DFT results

TiN (100), bare, Mo(C6H6)2 adsorbed on a full inhibitor layer of butanethiol (bound by BuSH → C4H9S* + ½ H2; 5.6 per nm²), at a gas pressure of 10 Pa, in a 1.78 nm² simulation cell by transition-state theory on rev-vdW-DF2//r2SCAN+rVV10 (remark: not checked against measurements; a structure isn't fully relaxed; its electronic state is in doubt; the reference layer relaxed to a lower form; with estimated vibrations) → log10 of the equilibrium fractional coverage by the intact molecule, ignoring reactions (250 °C) -10.4
bare NiAl(110), F atom (bonded to 2 Al of the surface) of reacted hexafluorobutadiene (split into 2 × F (on Al) and C4F4 (on Al and Ni)), coverage 1.08 per nm² by RPBE ΔSCF on r2SCAN+rVV10 geometries (remark: its lab check passed, but had no case like this; other products may be lower) → core-level F 1s binding energy (from the Fermi level, calibrated to one measured line) 684.86 eV
a free-standing (001) film of 6 cation layers cut from β (C2/m) Ga2O3, indexed on a 12.2 × 3.0 × 5.8 Å cell, bare by PBEsol on r2SCAN+rVV10 geometries (remark: not checked against measurements) → surface energy (mean of both faces) 1.42 J/m², energy relative to the bulk β (C2/m) phase 274.6 meV per cation, magnitude of the difference between its faces' vacuum levels 0.00 eV
ruthenium monoaluminide (space group Pm$\bar{3}$m), Al_Ru–V_Ru defect complex by RPBE + transition-state theory with r2SCAN vibrations (remark: the same calculation in r2SCAN missed its lab check on diffusion in compounds; uses lower magnetic states in which it wasn't relaxed) → log10 of the defect's own diffusion coefficient in cm²/s at 300 °C -22.0
gas-phase reaction Mg(dmae)2 → Mg(dmae) + dmae, dmae: 2-dimethylaminoethoxo by a collision-limit estimate on PBE0-D3(BJ) (remark: not checked against measurements) → log10 of an upper bound on the high-pressure rate constant in s⁻¹ (200 °C) -28.8, log10 of an upper bound on the high-pressure rate constant in s⁻¹ (300 °C) -20.0, log10 of an upper bound on the high-pressure rate constant in s⁻¹ (400 °C) -13.8
In2O3 (Ia-3) with Ta on 3.12% of the In sites (9.5×10²⁰ cm⁻³), periodic array of neutral dopants, site beside 6 O, at the undoped r2SCAN lattice, site symmetry 2, no spin-orbit coupling by TASK on r2SCAN geometries (remark: not checked against measurements; another form is close in energy, and other methods may prefer it) → Fermi level above the conduction band edge (undoped host with as many electrons in rigid bands) 1.593 eV, density of states at the Fermi level (undoped host with as many electrons in rigid bands) 2.4e+21 per eV per cm³
bare Cu(111), ordered monolayer of the carboxylic acid C7H6O2 (R-COOH → RCOO* + ½ H2, R = phenyl), 3.64 molecules per nm², 1 per cell by rev-vdW-DF2 (remark: this kind of calculation missed its lab check; such tilts were far too large) → tilt of the tails from the surface normal 29 degrees
gas-phase ion-pair formation e⁻ + CrO2Me2 → CrO2Me⁻ + CH3⁺ + e⁻ by B2GP-PLYP-D3(BJ)//ωB97X-D3(BJ) (remark: not checked against measurements) → thermochemical threshold energy at 0 K 10.54 eV
the reaction MoO2Br2* + Si* → MoO2Br* + SiBr* on Si-terminated tetragonal MoSi2(112) precovered with 12.1 O per nm², 1.24 nm² cell by r2SCAN+rVV10//rev-vdW-DF2 (remark: this method puts whole depositions too far uphill; the surface itself rearranges; the layer rearranges into a higher form than its reference, and a lower one may exist; it may split as it lands; the layer has a lower arrangement that the search missed; may include a further rebuilding of the surface) → reaction energy (each species adsorbed separately) 0.66 eV
gaseous BH2N(CH3)2, 10 Pa in 100 Pa N$_{2}$ by unimolecular rate theory on ωB97M-V//PBE0-D3(BJ) (remark: this method missed its lab check on main-group rates; faster routes may be missing) → log10 of an upper bound on the total one-step unimolecular decomposition rate in s⁻¹ (100 °C) -32.0, log10 of an upper bound on the total one-step unimolecular decomposition rate in s⁻¹ (200 °C) -21.0, log10 of an upper bound on the total one-step unimolecular decomposition rate in s⁻¹ (300 °C) -13.8, log10 of an upper bound on the total one-step unimolecular decomposition rate in s⁻¹ (400 °C) -8.8, temperature at which an upper bound on the total one-step unimolecular decomposition rate reaches 0.01 s⁻¹ 620 °C
Ti_6 on Si(111):CH$_{3}$, one CH$_{3}$ per outermost Si atom, lowest-energy structure found, unreacted with the surface by r2SCAN+rVV10 (remark: this method missed its lab check; may include a change of the surface itself; rests on an intact structure that is metastable against reacting with the surface) → energy per atom relative to the bulk metal 2.41 eV, binding energy per atom against free atoms (positive if bound) 2.46 eV, energy to split into adsorbed clusters of 4 and 2 atoms 3.23 eV, energy to split into adsorbed clusters of 3 and 3 atoms 5.19 eV
zinc monoxide, Cu–In defect pair (CuZn–InZn), charge 0, atom: O with 3 Zn at 1.99 to 2.03 Å and 1 In at 2.07 Å, 2.1 Å from the defect by HSE06 ΔSCF on r2SCAN geometries (remark: such values missed their lab check) → core-level O 1s binding-energy shift (relative to the perfect crystal) 0.37 eV
isolated neutral B–Xe diatomic system, most stable electronic state found, plus sign indicates excess positive charge on the Xe side by scalar-relativistic r2SCAN → dipole moment (2.8 Å apart) 1.58 D, dipole moment (3 Å apart) 1.14 D
gas-phase dissociative electron attachment e⁻ + SnCpCl3 → SnCpCl2⁻ (rearranged) + Cl by ωB97M-V//ωB97X-D3(BJ) (remark: not checked against measurements) → thermochemical threshold energy at 0 K -0.11 eV
W on Zr's site in free-standing monolayer 1T-ZrSe2 by rev-vdW-DF2 (remark: such values missed their lab check) → transition level above valence band (+2/+1) -0.23 eV, transition level below conduction band (+2/+1) 0.69 eV, transition level relative to the vacuum level (+2/+1) -5.99 eV, transition level above valence band (+1/0) 0.08 eV, transition level below conduction band (+1/0) 0.38 eV, transition level relative to the vacuum level (+1/0) -5.69 eV
osmium (space group P6$_{3}$/mmc), unsupported Ø 0.46 nm nanowire with [0001] axial orientation, made, 5-atom repeat unit by RPBE on rescaled r2SCAN geometries (remark: this method missed its lab check on elements' work functions; the relaxation wasn't fully converged) → work function 4.37 eV
N$_{2}$H$_{4}$(ads) → NH$_{2}$NH(ads) + H(ads) on Ir(111) at a NH precoverage of 7.8 nm⁻², cell cross-section 1.03 nm^2 by RPBE//rev-vdW-DF2 (remark: any barrier to entering the layer is left out) → energy of the transition state relative to the gas-phase reactant 1.18 eV
4H-carborundum (space group P6$_{3}$mc), As–O defect pair (As$_{Si}$–O$_{i}$), 4H polytype, charge +1, on the Si site with 4 C at 1.88 to 1.89 Å and the C site with 4 Si at 1.88 to 1.90 Å, atom: O with 1 C at 1.38 Å and 2 Si at 1.60 to 2.05 Å, part of the defect by DFT (r2SCAN) → Bader charge of O (ground state) -1.47 e
In(OH$_{2}$)⁺ formation from gaseous InCl(OH$_{2}$)⁺ by neutral loss of Cl by ωB97M-V//ωB97X-D3(BJ) (remark: not checked against measurements) → dissociation energy at 0 K 1.09 eV
densified a-SiO$_{2}$ with one extra Mg atom, total cell charge 0, mean over cells of the lowest-energy site by DFT (r2SCAN) (remark: the glass is a bond-switching model) → Bader charge of Mg 1.70 e, net spin moment 0 μB
Si$_{3}$N$_{4}$/Al$_{0.25}$Ga$_{0.75}$N stack with interfaces on the polar Al$_{0.25}$Ga$_{0.75}$N faces, N atom (bonded to 3 Si at 1.73 to 1.86 Å; 3.0 Å from the defect's centre; 3.9 Å into the amorphous Si3N4 from the interface at the N face (000-1) of Al0.25Ga0.75N) at an N vacancy (charge +2; spin moment 1 μB; 1.8 Å into the amorphous Si3N4 from the interface at the N face (000-1) of Al0.25Ga0.75N) in a stack by r2SCAN ΔSCF on HSE06 geometries (remark: atoms' shifts narrowly missed their lab check; one small model of the interface; the mean of any spin-split line) → core-level N 1s binding-energy shift (relative to the same atom without the defect) 1.05 eV
an extra Cu atom in hydrogenated amorphous silicon carbonitride (SiCN:H) with 21% H, charge 0, mean over cells by DFT (r2SCAN) (remark: the glass is a bond-switching model; charge or spin leaves the guest in some cells) → Bader charge of Cu (at the transition state of migration) 0.58 e, net spin moment (at the transition state of migration) 1 μB, distance from Cu to its nearest atom (at the transition state of migration) 1.83 Å, strain energy of the glass (at the transition state of migration) -0.19 eV
coincidence interface of Mo(110) with O-terminated α-quartz SiO2(0001), 17:6 coincidence cell, rotation angle 4.7°, SiO$_{2}$ strained by -0.9% and -4.3% by DFT (r2SCAN) (remark: an idealized interface; the partner is strained, as a thick film wouldn't be; the partner has distorted) → shortest Mo-O distance across the interface 2.06 Å, shortest Mo-Si distance across the interface 2.78 Å
CoSi$_{2}$(111) terminating in a Si-Co-Si sandwich layer, without adsorbates, full inhibitor layer of (dimethylamino)trimethylsilane (bound by SiMe3(NMe2) → SiC5H14N* + H*), surface cell area 1.10 nm², 2.7 molecules nm⁻² by r2SCAN+rVV10 (remark: this method missed its lab check on layers' densities and losses) → mean reaction energy per molecule -0.90 eV, reaction energy of putting back the most weakly held molecule -0.67 eV
gas-phase conversion of RhF$_{6}$ to Rh(NH$_{2}$NH)F$_{5}$ via protonolysis by N$_{2}$H$_{4}$ with release of HF by PW6B95-D3(BJ)//ωB97X-D3(BJ) (remark: the same calculation in ωB97M-V missed its lab check on transition metals' reaction enthalpies; a species has a lower, rearranged form; a species is a high-lying quartet, not what would really form) → reaction enthalpy at 298 K -300.7 kJ/mol
bare TiN(100) versus amorphous SiO2 with 4.1 OH per nm², initial uptake of tetrakis(dimethylamido)molybdenum after the inhibitor acetylacetone (enol) (100 Pa; a full layer wherever it stays), precursor at 10 Pa by transition-state theory on optB88-vdW//r2SCAN+rVV10 (no better than guessing on published processes) (remark: r2SCAN+rVV10 missed its lab check on sticking probabilities; first steps on ideal surfaces, not a film's selectivity; one patch of a glass that a learned potential made; the slab has a lower form; this approach missed its lab check on selectivity; uptake on SiO2 may be too high; uptake on TiN(100) may be too low) → log10 of the uptake rate on TiN(100) over that on SiO2 (150 °C) -44.9, log10 of the uptake rate on TiN(100) over that on SiO2 (250 °C) -38.4, log10 of the uptake rate on TiN(100) over that on SiO2 (350 °C) -33.9
InPd$_{3}$ (space group Pm$\bar{3}$m), r2SCAN-optimized geometry by LAK + Boltzmann transport with a constant mean free path (remark: the same calculation in r2SCAN missed its lab check; the mean Hall coefficient's sign depends on the scattering that is assumed) → ordinary weak-field Hall coefficient at 295 K (negative if electron-like) 0.427 ×10⁻¹⁰ m³/C
surface reaction Ir(C$_{2}$H$_{5}$)(CO)$_{3}$(ads) + H(ads) → Ir(CO)$_{3}$(ads) + C$_{2}$H$_{6}$(ads) on Al/Ir-terminated IrAl(110) by optB88-vdW//rev-vdW-DF2 (remark: this method puts whole depositions too far uphill) → reaction energy (each species adsorbed separately) -0.12 eV
4H-SiC (P63mc) doped with boron to 3.0×10²¹ cm⁻³ (6.25% of the silicon sites), ordered array of neutral impurities on hexagonal (h) sites, 4 nearest-neighbor C, pure host's r2SCAN lattice, local symmetry 3m, spin-orbit coupling neglected by HSE06 on r2SCAN geometries (remark: this method missed its lab check; another form is close in energy, and other methods may prefer it) → calculated change in the band gap (undoped host with as many holes in jellium) -0.040 eV, optical effective mass (undoped host with as many holes in jellium) 1.03 m_e, unscreened plasma energy (undoped host with as many holes in jellium) 2.02 eV
the gas-phase ligand exchange Mo(N(CH3)2)4 + SiH2Cl2 → Mo(N(CH3)2)3Cl + SiH2ClN(CH3)2 by transition-state theory with Eckart tunneling on PBE0-D3(BJ)//ωB97X-D3(BJ) (remark: not checked against measurements) → log10 of the rate constant in cm³ molecule⁻¹ s⁻¹ (100 °C, high-pressure limit) -20.1, log10 of the rate constant in cm³ molecule⁻¹ s⁻¹ (200 °C, high-pressure limit) -19.1, log10 of the rate constant in cm³ molecule⁻¹ s⁻¹ (300 °C, high-pressure limit) -18.4, log10 of the rate constant in cm³ molecule⁻¹ s⁻¹ (400 °C, high-pressure limit) -17.9
a-SiO$_{2}$ (4.1 OH/nm²), band of the Si-O stretch of OH bonded to Si (mixed with the motion of the slab's own bonds; the higher in wavenumber of 2 such; one mode per cell) at the reacting site before the step O-H* + Si2Cl6 → O-Si(SiCl3)Cl2* + HCl (SiCl3 = trichlorosilyl), supercell cross-section 1.5 nm² by rev-vdW-DF2 (remark: such values missed their lab check in r2SCAN+rVV10; one small patch, and a learned potential made the glass) → harmonic wavenumber 933 cm-1
GaH$_{2}$(OH$_{2}$) → GaH$_{2}$ + H$_{2}$O (gas phase) by ωB97M-V//ωB97X-D3(BJ) (remark: not checked against measurements) → bond dissociation energy at 0 K 0.37 eV